gaseous LaCl2(NCO), name: dichloro(isocyanato)lanthanum | G0W0@ωB97X-D3(BJ)//ωB97X-D3(BJ) (remark: not checked against measurements) | binding energy of occupied level 7, counted from the highest, with levels of like energy grouped: 15.5 eV | binding energy of occupied level 8, counted from the highest, with levels of like energy grouped: 17.2 eV | binding energy of occupied level 9, counted from the highest, with levels of like energy grouped: 23.5 eV | binding energy of occupied level 10, counted from the highest, with levels of like energy grouped: 27.1 eV | binding energy of occupied level 11, counted from the highest, with levels of like energy grouped: 27.5 eV | binding energy of occupied level 12, counted from the highest, with levels of like energy grouped: 27.7 eV
gaseous GaCpMe, name: (cyclopentadienyl)(methyl)gallium | G0W0@ωB97X-D3(BJ)//ωB97X-D3(BJ) (remark: not checked against measurements) | binding energy of occupied level 7, counted from the highest, with levels of like energy grouped: 13.6 eV | binding energy of occupied level 8, counted from the highest, with levels of like energy grouped: 14.0 eV | binding energy of occupied level 9, counted from the highest, with levels of like energy grouped: 14.4 eV | binding energy of occupied level 10, counted from the highest, with levels of like energy grouped: 17.3 eV | binding energy of occupied level 11, counted from the highest, with levels of like energy grouped: 17.8 eV | binding energy of occupied level 12, counted from the highest, with levels of like energy grouped: 21.7 eV
gaseous PH2(OtBu), name: (tert-butoxy)phosphine | G0W0@ωB97X-D3(BJ)//ωB97X-D3(BJ) | binding energy of occupied level 7, counted from the highest, with levels of like energy grouped: 13.6 eV | binding energy of occupied level 8, counted from the highest, with levels of like energy grouped: 13.9 eV | binding energy of occupied level 9, counted from the highest, with levels of like energy grouped: 14.4 eV | binding energy of occupied level 10, counted from the highest, with levels of like energy grouped: 14.8 eV | binding energy of occupied level 11, counted from the highest, with levels of like energy grouped: 15.8 eV | binding energy of occupied level 12, counted from the highest, with levels of like energy grouped: 16.6 eV
gaseous IrOF2, name: difluorooxoiridium | G0W0@ωB97X-D3(BJ)//ωB97X-D3(BJ) (remark: not checked against measurements) | binding energy of occupied level 7, counted from the highest, with levels of like energy grouped: 15.6 eV | binding energy of occupied level 8, counted from the highest, with levels of like energy grouped: 16.1 eV | binding energy of occupied level 9, counted from the highest, with levels of like energy grouped: 16.5 eV | binding energy of occupied level 10, counted from the highest, with levels of like energy grouped: 16.9 eV | binding energy of occupied level 11, counted from the highest, with levels of like energy grouped: 17.3 eV | binding energy of occupied level 12, counted from the highest, with levels of like energy grouped: 17.6 eV
gaseous PtOCl2, name: dichlorooxoplatinum | G0W0@ωB97X-D3(BJ)//ωB97X-D3(BJ) (remark: not checked against measurements; a ground state's spin is unsure) | binding energy of occupied level 7, counted from the highest, with levels of like energy grouped: 12.2 eV | binding energy of occupied level 8, counted from the highest, with levels of like energy grouped: 12.2 eV | binding energy of occupied level 9, counted from the highest, with levels of like energy grouped: 12.3 eV | binding energy of occupied level 10, counted from the highest, with levels of like energy grouped: 12.6 eV | binding energy of occupied level 11, counted from the highest, with levels of like energy grouped: 12.8 eV | binding energy of occupied level 12, counted from the highest, with levels of like energy grouped: 12.9 eV
gaseous SiN, name: silicon mononitride | G0W0@ωB97X-D3(BJ)//ωB97X-D3(BJ) (remark: not checked against measurements) | binding energy of occupied level 7, counted from the highest, with levels of like energy grouped: 24.8 eV
gaseous GeMeEt, name: ethyl(methyl)germanium | G0W0@ωB97X-D3(BJ)//ωB97X-D3(BJ) | binding energy of occupied level 7, counted from the highest, with levels of like energy grouped: 15.8 eV
gaseous WF6(SMe2), name: (dimethyl sulfide)hexafluorotungsten | G0W0@ωB97X-D3(BJ)//ωB97X-D3(BJ) (remark: not checked against measurements) | binding energy of occupied level 7, counted from the highest, with levels of like energy grouped: 14.8 eV | binding energy of occupied level 8, counted from the highest, with levels of like energy grouped: 15.2 eV | binding energy of occupied level 9, counted from the highest, with levels of like energy grouped: 15.5 eV | binding energy of occupied level 10, counted from the highest, with levels of like energy grouped: 15.5 eV | binding energy of occupied level 11, counted from the highest, with levels of like energy grouped: 15.7 eV | binding energy of occupied level 12, counted from the highest, with levels of like energy grouped: 16.1 eV
gaseous Zr(OMe)4(OMe2), name: (dimethyl ether)tetramethoxozirconium | G0W0@ωB97X-D3(BJ)//ωB97X-D3(BJ) (remark: not checked against measurements) | binding energy of occupied level 7, counted from the highest, with levels of like energy grouped: 13.8 eV | binding energy of occupied level 8, counted from the highest, with levels of like energy grouped: 14.3 eV | binding energy of occupied level 9, counted from the highest, with levels of like energy grouped: 14.5 eV | binding energy of occupied level 10, counted from the highest, with levels of like energy grouped: 14.6 eV | binding energy of occupied level 11, counted from the highest, with levels of like energy grouped: 14.8 eV | binding energy of occupied level 12, counted from the highest, with levels of like energy grouped: 14.9 eV
gaseous Ru(PhEt)(C4H6), name: (butadiene)(ethylbenzene)ruthenium | G0W0@ωB97X-D3(BJ)//ωB97X-D3(BJ) (remark: not checked against measurements) | binding energy of occupied level 7, counted from the highest, with levels of like energy grouped: 10.6 eV | binding energy of occupied level 8, counted from the highest, with levels of like energy grouped: 12.2 eV | binding energy of occupied level 9, counted from the highest, with levels of like energy grouped: 12.6 eV | binding energy of occupied level 10, counted from the highest, with levels of like energy grouped: 13.1 eV | binding energy of occupied level 11, counted from the highest, with levels of like energy grouped: 13.4 eV | binding energy of occupied level 12, counted from the highest, with levels of like energy grouped: 14.3 eV
gaseous Rh(OMe), name: methoxorhodium | G0W0@ωB97X-D3(BJ)//ωB97X-D3(BJ) (remark: not checked against measurements) | binding energy of occupied level 7, counted from the highest, with levels of like energy grouped: 10.3 eV | binding energy of occupied level 8, counted from the highest, with levels of like energy grouped: 11.2 eV | binding energy of occupied level 9, counted from the highest, with levels of like energy grouped: 14.3 eV | binding energy of occupied level 10, counted from the highest, with levels of like energy grouped: 14.7 eV | binding energy of occupied level 11, counted from the highest, with levels of like energy grouped: 14.8 eV | binding energy of occupied level 12, counted from the highest, with levels of like energy grouped: 14.9 eV
gaseous W(CF3)Cl5, name: pentachloro(trifluoromethyl)tungsten | G0W0@ωB97X-D3(BJ)//ωB97X-D3(BJ) (remark: not checked against measurements) | binding energy of occupied level 7, counted from the highest, with levels of like energy grouped: 13.4 eV | binding energy of occupied level 8, counted from the highest, with levels of like energy grouped: 13.7 eV | binding energy of occupied level 9, counted from the highest, with levels of like energy grouped: 14.3 eV | binding energy of occupied level 10, counted from the highest, with levels of like energy grouped: 14.4 eV | binding energy of occupied level 11, counted from the highest, with levels of like energy grouped: 14.7 eV | binding energy of occupied level 12, counted from the highest, with levels of like energy grouped: 15.2 eV
gaseous Se(OEt)2, name: diethoxoselenium | G0W0@ωB97X-D3(BJ)//ωB97X-D3(BJ) | binding energy of occupied level 7, counted from the highest, with levels of like energy grouped: 14.8 eV | binding energy of occupied level 8, counted from the highest, with levels of like energy grouped: 15.2 eV | binding energy of occupied level 9, counted from the highest, with levels of like energy grouped: 16.1 eV | binding energy of occupied level 10, counted from the highest, with levels of like energy grouped: 16.5 eV | binding energy of occupied level 11, counted from the highest, with levels of like energy grouped: 16.8 eV | binding energy of occupied level 12, counted from the highest, with levels of like energy grouped: 19.8 eV
gaseous MnS2, name: manganese disulfide | G0W0@ωB97X-D3(BJ)//ωB97X-D3(BJ) (remark: not checked against measurements; spin-contaminated) | binding energy of occupied level 7, counted from the highest, with levels of like energy grouped: 13.4 eV | binding energy of occupied level 8, counted from the highest, with levels of like energy grouped: 13.6 eV | binding energy of occupied level 9, counted from the highest, with levels of like energy grouped: 13.7 eV | binding energy of occupied level 10, counted from the highest, with levels of like energy grouped: 20.3 eV | binding energy of occupied level 11, counted from the highest, with levels of like energy grouped: 20.7 eV | binding energy of occupied level 12, counted from the highest, with levels of like energy grouped: 21.5 eV
gaseous Si(NH2), name: amidosilicon | G0W0@ωB97X-D3(BJ)//ωB97X-D3(BJ) (remark: not checked against measurements) | binding energy of occupied level 7, counted from the highest, with levels of like energy grouped: 27.1 eV
gaseous PdOCl, name: chlorooxopalladium | G0W0@ωB97X-D3(BJ)//ωB97X-D3(BJ) (remark: not checked against measurements) | binding energy of occupied level 7, counted from the highest, with levels of like energy grouped: 13.0 eV | binding energy of occupied level 8, counted from the highest, with levels of like energy grouped: 13.4 eV | binding energy of occupied level 9, counted from the highest, with levels of like energy grouped: 13.7 eV | binding energy of occupied level 10, counted from the highest, with levels of like energy grouped: 15.0 eV | binding energy of occupied level 11, counted from the highest, with levels of like energy grouped: 16.1 eV | binding energy of occupied level 12, counted from the highest, with levels of like energy grouped: 16.8 eV
gaseous FeH2(CO)2, name: dicarbonyldihydridoiron | G0W0@ωB97X-D3(BJ)//ωB97X-D3(BJ) (remark: not checked against measurements) | binding energy of occupied level 7, counted from the highest, with levels of like energy grouped: 11.5 eV | binding energy of occupied level 8, counted from the highest, with levels of like energy grouped: 12.4 eV | binding energy of occupied level 9, counted from the highest, with levels of like energy grouped: 15.1 eV | binding energy of occupied level 10, counted from the highest, with levels of like energy grouped: 16.6 eV | binding energy of occupied level 11, counted from the highest, with levels of like energy grouped: 17.0 eV | binding energy of occupied level 12, counted from the highest, with levels of like energy grouped: 19.6 eV
gaseous WCl5(SMe), name: pentachloro(methanethiolato)tungsten | G0W0@ωB97X-D3(BJ)//ωB97X-D3(BJ) (remark: not checked against measurements) | binding energy of occupied level 7, counted from the highest, with levels of like energy grouped: 13.0 eV | binding energy of occupied level 8, counted from the highest, with levels of like energy grouped: 13.3 eV | binding energy of occupied level 9, counted from the highest, with levels of like energy grouped: 13.8 eV | binding energy of occupied level 10, counted from the highest, with levels of like energy grouped: 14.1 eV | binding energy of occupied level 11, counted from the highest, with levels of like energy grouped: 14.7 eV | binding energy of occupied level 12, counted from the highest, with levels of like energy grouped: 15.2 eV
gaseous Si(OMe)4, name: tetramethoxysilane | G0W0@ωB97X-D3(BJ)//ωB97X-D3(BJ) | binding energy of occupied level 7, counted from the highest, with levels of like energy grouped: 15.1 eV | binding energy of occupied level 8, counted from the highest, with levels of like energy grouped: 15.3 eV | binding energy of occupied level 9, counted from the highest, with levels of like energy grouped: 15.6 eV | binding energy of occupied level 10, counted from the highest, with levels of like energy grouped: 15.9 eV | binding energy of occupied level 11, counted from the highest, with levels of like energy grouped: 16.7 eV | binding energy of occupied level 12, counted from the highest, with levels of like energy grouped: 18.2 eV
gaseous La(SH)2, name: bis(sulfanyl)lanthanum | G0W0@ωB97X-D3(BJ)//ωB97X-D3(BJ) (remark: not checked against measurements) | binding energy of occupied level 7, counted from the highest, with levels of like energy grouped: 26.3 eV
gaseous CrO, name: chromium monoxide | G0W0@ωB97X-D3(BJ)//ωB97X-D3(BJ) (remark: not checked against measurements) | binding energy of occupied level 7, counted from the highest, with levels of like energy grouped: 11.8 eV | binding energy of occupied level 8, counted from the highest, with levels of like energy grouped: 12.1 eV | binding energy of occupied level 9, counted from the highest, with levels of like energy grouped: 12.3 eV | binding energy of occupied level 10, counted from the highest, with levels of like energy grouped: 26.5 eV | binding energy of occupied level 11, counted from the highest, with levels of like energy grouped: 27.2 eV
gaseous ScCl2(NEt2), name: dichloro(diethylamido)scandium | G0W0@ωB97X-D3(BJ)//ωB97X-D3(BJ) (remark: not checked against measurements) | binding energy of occupied level 7, counted from the highest, with levels of like energy grouped: 12.9 eV | binding energy of occupied level 8, counted from the highest, with levels of like energy grouped: 13.1 eV | binding energy of occupied level 9, counted from the highest, with levels of like energy grouped: 13.8 eV | binding energy of occupied level 10, counted from the highest, with levels of like energy grouped: 14.2 eV | binding energy of occupied level 11, counted from the highest, with levels of like energy grouped: 14.9 eV | binding energy of occupied level 12, counted from the highest, with levels of like energy grouped: 15.3 eV
gaseous WO2H2, name: dihydridodioxotungsten | G0W0@ωB97X-D3(BJ)//ωB97X-D3(BJ) (remark: not checked against measurements) | binding energy of occupied level 7, counted from the highest, with levels of like energy grouped: 14.5 eV | binding energy of occupied level 8, counted from the highest, with levels of like energy grouped: 15.0 eV | binding energy of occupied level 9, counted from the highest, with levels of like energy grouped: 28.9 eV
gaseous Si(iBu)F3, name: trifluoro(isobutyl)silane | G0W0@ωB97X-D3(BJ)//ωB97X-D3(BJ) | binding energy of occupied level 7, counted from the highest, with levels of like energy grouped: 15.1 eV | binding energy of occupied level 8, counted from the highest, with levels of like energy grouped: 15.4 eV | binding energy of occupied level 9, counted from the highest, with levels of like energy grouped: 15.5 eV | binding energy of occupied level 10, counted from the highest, with levels of like energy grouped: 15.8 eV | binding energy of occupied level 11, counted from the highest, with levels of like energy grouped: 15.9 eV | binding energy of occupied level 12, counted from the highest, with levels of like energy grouped: 16.5 eV